B19 TiPd [Pmma], Au atom occupying a Pd lattice site (Au_Pd), substitution level 1/16 / BEEF-vdW / electronic density of states near the Fermi level (within about 0.4 eV) 1.308 states/eV per atom
trigonal Nb₃Mn₈Si [P3m1], neutral Nb vacancy (V_Nb) (next to 12 Mn, 3 Nb and 1 Si), 36-atom supercell / PBEsol / electronic density of states near the Fermi level (within about 0.4 eV) 1.239 states/eV per atom / net spin magnetisation per cell 0.002 μB / maximum site-projected spin moment 0.000 μB
A15 Cr₃Ge, Cd atom occupying a Ge lattice site (Cd_Ge), substitution level 1/8 / r²SCAN / electronic density of states near the Fermi level (within about 0.4 eV) 0.725 states/eV per atom
L12 TiPd3 [Pm-3m], Nb substituting for Ti, 1 in 8 / PBEsol (remark: doubtful) / electronic density of states near the Fermi level (within about 0.4 eV) 1.048 states/eV per atom
rhombohedral Ti₅Al₂N₃ [R-3m], neutral antisite Al on the Ti sublattice (Al_Ti) (site 2 of 3), 40-atom supercell / PBEsol / electronic density of states near the Fermi level (within about 0.4 eV) 0.443 states/eV per atom
cubic Mn₄FeRh₇Si₄ [P-43m] / r²SCAN / electronic density of states near the Fermi level (within about 0.4 eV) 0.269 states/eV per atom / spin polarization around the Fermi energy 62.50 % / maximum site-projected spin moment 3.720 μB
tetragonal TiNiAl₅ [P4/mmm], Pt atom occupying a Ni lattice site (Pt_Ni), substitution level 1/4 / HISS / electronic density of states near the Fermi level (within about 0.4 eV) 0.325 states/eV per atom
monoclinic zirconium disilicide (ZrSi₂) [C2/c], In atom occupying a Si lattice site (In_Si) (next to 4 Si and 4 Zr), substitution level 1/20 / OFR2 / electronic density of states near the Fermi level (within about 0.4 eV) 0.226 states/eV per atom
tetragonal TaMo₂ [I4/mmm] / HSE06 / electronic density of states near the Fermi level (within about 0.4 eV) 0.368 states/eV per atom
rhombohedral Bi₄As₃ [R-3m], Mg atom occupying a Bi lattice site (Mg_Bi) (3-fold site), substitution level 1/16 / r²SCAN (remark: doubtful) / electronic density of states near the Fermi level (within about 0.4 eV) 0.473 states/eV per atom
RuCo2Cu [P4/mmm], Fe substituting for Cu, 1 in 8 / PBEsol (remark: doubtful) / electronic density of states near the Fermi level (within about 0.4 eV) 1.290 states/eV per atom / spin polarization around the Fermi energy -26.54 % / net spin magnetisation per cell 32.03 μB / maximum site-projected spin moment 1.735 μB
rhombohedral Ca₄RhAg₃ [R-3m], neutral Ag vacancy (V_Ag) (next to 3 Ag, 8 Ca and 3 Rh), 32-atom supercell / PBEsol / electronic density of states near the Fermi level (within about 0.4 eV) 0.510 states/eV per atom